DFT results

Q: What does GGA-PBEsol give for SrPbWMoO8 (I-4)?
A: The hole eff. mass (directional harmonic avg.) is 2.072 m0, the GH is 29.38 GPa, the VRH-averaged elastic modulus E is 77.70 GPa, the elastic constant C11 is 116.5 GPa and the elastic constant C12 is 66.23 GPa.

Task: estimate the PBEsol on HSE06 bands + spin-orbit coupling result for LiTlS2 (P-4m2).
Answer: directionally averaged electron mobility at 300 K 210.1 cm2/V·s, basal-plane electron mobility at 300 K 204.6 cm2/V·s and electron mobility (∥ c, 300 K) 221.0 cm2/V·s

Task: estimate the MACE-MPA-0 (machine-learned potential) result for Rh2PdAl (P4/mmm).
Answer: bulk modulus B0 188 GPa

Q: What does r2SCAN+D3(BJ) give for Hg2I4BrCl (P1)?
A: The effective mass of electrons is 0.77 m0.

Task: estimate the GAM result for AuAgIn3Sn (Pmm2) (at 3 GPa).
Answer: electronic density of states near the Fermi level (within about 0.2 eV) 0.384 states/eV per atom

Q: What does r²SCAN give for magnesium aluminum oxide spinel (-2% (110) biaxial strain)?
A: The total energy per atom referenced to zero strain is 10.53 meV per atom and the direction-averaged in-plane stress σip (positive for tension) is -8.746 GPa.

Q: What does HSE06+D3 give for HfZr2S6 (R-3) (remark: without LO-TO splitting)?
A: The highest Γ-point phonon frequency is 335 cm⁻¹.

Q: What does r²SCAN give for Li2RhSb (F-43m)?
A: The mean free path of electrons at 300 K is 6.263 nm.

Q: What does BEEF-vdW give for RbY2CsS4 (P-6m2)?
A: The theoretical lowest direct band-gap energy E_dir is 3.031 eV.

Task: estimate the WC result for Sr2AuAl (R3m).
Answer: atomic volume 33.5 Å³ per atom

Task: estimate the LDA result for SrCaPb2TeSeS2 (Pm) (remark: doubtful: it includes the strain energy of another functional's geometry).
Answer: mixing energy relative to SrCaPb2TeS3 and SrCaPb2TeSe3 in the Pm structure -11.13 meV per atom

Q: What does GGA-PBEsol give for HfIn2Sn (I-4m2)?
A: The atomic volume is 21.9 Å³ per atom.

Q: What does PET-OMAD-S (machine-learned potential) give for TaNbCu3Al3 (P4mm) (biaxially strained by +3% in the (001) plane, cell otherwise fixed)?
A: The lowest zone-center optical phonon frequency (negative if imaginary) is 92.42 cm⁻¹.

Task: estimate the r2SCAN+D3(BJ) result for Cu2SnCl6 (R3) (-3% biaxial strain in the (0001) plane).
Answer: out-of-plane strain normal to (0001) 1.592 %

Q: What does r2SCAN+rVV10 give for CdGe2I6 (C2/m)?
A: The lowest zone-center optical phonon frequency (negative if imaginary) is 37.09 cm⁻¹.

Task: estimate the HISS result for Y2Cl2IBr3 (P1).
Answer: theoretical band gap Eg 5.12 eV